DFT results

Formula  Space group  System  Theory  Computed occupied-unoccupied gap [eV]
rhombohedral Sb2Te3  R-3m  Si substituting for Te (3-fold site), 16.7% Si  TM  0.000